Calculated properties

Q: What does r2SCAN give for orthorhombic Al$_3$GeSr$_4$ (space group Pmm2)?
A: The mean Sr Bader volume is 23.5 Å3, the mean Al Bader volume is 39.8 Å3 and the mean Ge Bader volume is 45.4 Å3.

Task: estimate the r2SCAN result for Sc2AuGe2 (space group P4/mbm).
Answer: calculated band gap E$_g$ 0.0 eV

Task: estimate the r2SCAN result for tetragonal B$_2$Rh$_5$TiY$_2$ (space group P4/mbm).
Answer: principal component of the electric field gradient at the yttrium site 8.41 ×10²¹ V/m², asymmetry parameter η of the Y EFG tensor 0.32, principal component of the electric field gradient at the titanium site -0.27 ×10²¹ V/m², asymmetry parameter η of the Ti EFG tensor 0.00, absolute value of eQV_zz/h at the titanium nucleus 1.62 MHz and highest pure quadrupole resonance frequency of titanium 0.347 MHz

Task: estimate the r²SCAN+U result for Sr6Co2RuO12 (space group C2/m).
Answer: average net Bader charge per Sr atom 1.60 e, average net Bader charge per Co atom 1.60 e, average net Bader charge per Ru atom 2.07 e and average net Bader charge per O atom -1.24 e

Q: What does r²SCAN+rVV10 give for monoclinic AcAg$_5$Ba$_2$Se$_6$ (space group C2/m)?
A: The energy above the convex hull is 0.0 meV/atom, the cohesive energy E$_c$ is 4.09 eV/atom, the ρ$_{calc}$ is 6.79 g/cc and the E$_{form}$ (SOC) is -1.203 eV/atom.

Task: estimate the r2SCAN result for Hf2NiAu3Al2 (space group P3m1).
Answer: CIE 1976 lightness 73, a* -2, CIELAB b* -1 and metric chroma C*$_{ab}$ 2

Q: What does r2SCAN give for hexagonal BPt$_2$Sc (space group P6$_2$22)?
A: The density of states at the Fermi level with spin-orbit coupling is 0.09 per eV per atom and the atomization energy per atom with SOC is 6.11 eV/atom.

Task: estimate the r2SCAN result for tetragonal Pt$_2$ScSrTi (space group I-4m2).
Answer: Sc–Pt nearest-neighbor distance 2.64 angstrom, Ti–Pt nearest-neighbor distance 2.64 angstrom and Sr–Pt nearest-neighbor distance 3.44 angstrom